Simulation summary

Within r²SCAN+rVV10, polar orthorhombic ZrO<sub>2</sub> (space group 29) with cation-site Nd at 6.25% and compensating O vacancies on 1.56% of the O sublattice ((111) film, equibiaxial strain -2%, one SQS realization, cell contents Zr<sub>30</sub>Nd<sub>2</sub>O<sub>63</sub>) is found to have an effective coordination number of Nd of 6.9, an average first-shell bond length of Nd of 2.360 Å, an effective coordination number of Zr of 6.6, an average first-shell bond length of Zr of 2.130 Å, an effective coordination number of O of 3.3 and an average first-shell bond length of O of 2.135 Å.

Within HSE, interstitial Ta in α-Al2O3 (R-3c) (charge +2, spin 1/2, about Ci symmetry, nucleus: Al with 6 O at 1.77 to 2.22 Å, 2.33 Å from the atom with the most spin, mean of 2 alike) (remark: this charge is never the stable one) is found to have a ²⁷Al C<sub>Q</sub> of -10.9 MHz, an EFG asymmetry (V<sub>xx</sub> − V<sub>yy</sub>)/V<sub>zz</sub> of 0.10, an integrated spin magnetization in the atom's Voronoi volume of 0.006 electrons, a s-projected spin magnetization within the atom's PAW sphere of -0.003 electrons, a site-projected net spin of p character (PAW sphere) of -0.001 electrons and a N<sub>d</sub>↑ − N<sub>d</sub>↓ in the atom's PAW sphere of 0.002 electrons.

the gas-phase protolysis RhCl3 + HBr → RhBrCl2 + HCl was studied in transition-state theory with Eckart tunneling on PBE0-D3(BJ)//ωB97X-D3(BJ) (remark: the same calculation in ωB97M-V missed its lab check on rates; a ground state's spin is unsure; overstated, as the saddle lies below the reactants), where its log10 of the high-pressure-limit rate constant (cm³ molecule⁻¹ s⁻¹) at 100 °C equals -9.7, its log10 of the high-pressure-limit rate constant (cm³ molecule⁻¹ s⁻¹) at 200 °C equals -10.1, its log10 of the high-pressure-limit rate constant (cm³ molecule⁻¹ s⁻¹) at 300 °C equals -10.5 and its log10 of the high-pressure-limit rate constant (cm³ molecule⁻¹ s⁻¹) at 400 °C equals -10.8.

a single Au adatom at an A step (with a square microfacet) of Re(0001) was studied in transition-state theory on r²SCAN+rVV10 (remark: this method missed its lab check on barriers), where its edge-diffusion jump rate per path along the base of the step at 25 °C equals 2400 s⁻¹, its edge-diffusion jump rate per path along the base of the step at 100 °C equals 160000 s⁻¹, its edge-diffusion jump rate per path along the base of the step at 250 °C equals 2e+07 s⁻¹ and its edge-diffusion jump rate per path along the base of the step at 400 °C equals 2.8e+08 s⁻¹.

Within rev-vdW-DF2//r²SCAN+rVV10, the reaction OH* + H2O2 → OOH* + H2O (surface group's replacement) on rutile SnO<sub>2</sub>(110), hydroxylated with 4.7 terminal OH/nm² and 4.7 bridging OH/nm² (surface supercell of 1.29 nm²) (remark: not checked against measurements; sensitive to the slab's thickness) is found to have an E<sub>ads</sub> of the unreacted molecule (negative = bound) of -0.60 eV, an overall reaction energy, from separated reactants to separated products of 0.13 eV, a reaction energy at the most stable site found, from separated reactants to separated products of -0.21 eV, a ΔE<sub>rxn</sub> from the separated reactants to the adsorbed products, prior to desorption of -0.49 eV and an E<sub>des</sub> (product) of 0.62 eV.

An O atom (bonded to 2 Ga and 1 Zn; 1.75 Å from the defect) at interstitial H (charge -1; as a hydroxyl; nearest metals Ga at 2.3 Å, Ga at 2.6 Å, Ga at 2.7 Å, Zn at 3.0 Å and Ga at 3.2 Å) in amorphous Ga-Zn mixed oxide with a molar Ga-to-Zn ratio of 5:1 was studied in r²SCAN (remark: such values missed their lab check; a learned potential made the glass; metals trap two of the electrons; includes a lasting rearrangement of the glass), where its ¹⁷O quadrupolar coupling constant C_Q equals -4.35 MHz and its electric-field-gradient (EFG) asymmetry η equals 0.62.

gaseous Pt(CH3C(O)O)(CH3)2Cp was studied in ωB97X-D3(BJ), where its molecular dipole moment equals 3.53 D.

Be on Ga's site next to C on O's site in β-Ga2O3 (C2/m) (in its lowest form at each charge) was studied in DD-r²SCAN (remark: not checked against measurements), where its min eig(P<sub>ij</sub>), elastic dipole tensor, q = +3, E<sub>F</sub> − E<sub>VBM</sub> = 0 (positive for expansion) equals -3.4 eV, its P<sub>2</sub> (principal elastic dipole components ordered P<sub>1</sub> ≤ P<sub>2</sub> ≤ P<sub>3</sub>, positive = expansive), q = +3, E<sub>F</sub> = E<sub>VBM</sub> equals 4.4 eV and its highest elastic dipole principal value for the defect with charge +3, Fermi level at the top of the valence band (expansion positive) equals 24.2 eV.

Within transition-state theory on r²SCAN+rVV10, the etch step (*O)SiF3 + HF(g) → *OH + SiF4(g) (HF breaking the last Si-O back bond, with a neighbouring group of the surface as the proton's relay; once the site has reacted with 2 HF; the site also has a dative bond to *NH2) on amorphous Si<sub>2</sub>N<sub>2</sub>O with 1.7 × 10¹⁴ NH<sub>2</sub>/cm², 3.4 × 10¹⁴ OH/cm² and 3.4 × 10¹⁴ NH/cm² (reactive Si, pre-reaction bond lengths F 1.64, F 1.64, F 1.67, N 1.74, O 1.77 Å, 1.77 Å bond broken, 1.18 nm² supercell) (remark: this method missed its lab check on barriers; a higher saddle may lie on the way; its edge-sharing tetrahedra may be unusually reactive; one patch of a glass that a learned potential made; one site of one small amorphous model; other bonds change too; the reference surface relaxed to a lower form; the surface is metastable, as it has a lower form) is found to have a base-10 logarithm of the reaction rate in s⁻¹ per unoccupied site, starting from the gaseous reactant at 1 Torr and 250 °C of -2.9, a base-10 logarithm of the reaction rate in s⁻¹ per unoccupied site, starting from the gaseous reactant at 1 Torr and 600 °C of -0.8, a log₁₀[k(25 °C)/s⁻¹] for reaction from the adsorbed complex of -10.6, a log₁₀[k(250 °C)/s⁻¹] for reaction from the adsorbed complex of -0.8 and a log₁₀[k(600 °C)/s⁻¹] for reaction from the adsorbed complex of 4.4.

An O atom (neighbours Ga at 1.86 Å (which has 4 O), Ga at 1.92 Å (4 O), Ga at 1.95 Å (3 O); 2.98 Å from the defect) at an O vacancy (charge 0; the missing O was bonded to 2 Ga and 1 Zn; nearest metals Ga at 1.6 Å, Ga at 1.7 Å, Zn at 1.8 Å, Ga at 3.7 Å and Zn at 3.9 Å) in amorphous 1:3:2 indium-gallium-zinc oxide (broadened by 1 eV, energy scale aligned to the experimental peak of ZnO) was studied in r²SCAN with half a core hole (remark: not checked against measurements; a learned potential made the glass), where its X-ray absorption cross-section σ at O K-edge peak 1 of 3 equals 0.91 Mb, its O K-edge XAS intensity at the top of peak 2 of 3 (as a cross section) equals 1.32 Mb and its oxygen K-edge X-ray absorption cross section at peak 3 of 3 equals 0.47 Mb.

Within HISS, N on Si's site near the interface of pseudomorphic Si0.75Ge0.25 on Si(001) (3.7 Å into Si from interface 1, 4-fold Si-coordinated site) (remark: one site in one model; the same calculation in HSE06 missed its lab check) is found to have an effective U for charge state 0 of 0.72 eV.

Within r²SCAN ΔSCF, a Hf atom (bonded to 5 O at 2.03 to 2.29 Å and 1 N at 2.14 Å; bonded to the added N; 3.0 Å into the amorphous HfO2 from the electrode's outer plane) at N on O's site (2.1 Å into the amorphous HfO2 from the electrode's outer plane) in a stack of metal-insulator-metal stack (amorphous HfO<sub>2</sub>, TaN(001) electrodes, O excess of 4.8 atoms/nm²) (remark: atoms' shifts narrowly missed their lab check; one small model of the interface; the stack has a lower, rebuilt form; includes a wider rearrangement of the stack; without the defect, a final state screened by an electron from the metal, up to 1 eV under the poorly screened one; the frozen core made Hf's shifts 21% too large in test molecules) is found to have a Hf 4f chemical shift relative to the same atom in the absence of the defect of -0.39 eV.

a Ga vacancy decorated with 2 H atoms near the Al<sub>2</sub>O<sub>3</sub>/GaN(0001) interface (depth 0.8 Å in the GaN, Ga-polar (0001) face against Al<sub>2</sub>O<sub>3</sub>, interface 1) was studied in HSE (remark: one site in one model; includes a wider rearrangement of the stack; not checked against measurements), where its binding energy of 2 H atoms with respect to free atoms, positive for bound, Fermi level at the GaN conduction-band edge equals 7.20 eV.

Within rev-vdW-DF2, an ordered monolayer of the thiol C6H6S (R-SH → RS* + H*, R = phenyl, H* on a surface anion) on bare GaN(10-10) (4.06 molecules per nm², 2 per cell) (remark: this kind of calculation missed its lab check; such tilts were far too large) is found to have a mean polar angle of the tail axes w.r.t. the surface normal of 40 degrees.

Anti-site disordering in hafnium silicide Hf<sub>2</sub>Si (#140) (long-range atomic order 0.74, ordered limit 1, random limit 0) was studied in GGA-PBEsol, where its Fermi-level DOS per atom equals 0.62 states/(eV atom) and its E − E<sub>perfect</sub> per atom equals 0.283 eV atom⁻¹.

The recoil ejection of Br from the surface of initially bare Ge(100), with buckled dimers (p(2×2)), then modified (added HBr: 3.1 per nm²) (kick along the outward normal to the Br atom, which has 1 Br-Ge bond to the surface and is outermost, 1.28 nm² cell at 0 K) was studied in PBEsol on r²SCAN geometries (remark: the same calculation in r2SCAN missed its lab check on differences between elements' cohesive energies), where its frozen-geometry removal energy E<sub>rem</sub> of neutral Br equals 3.45 eV.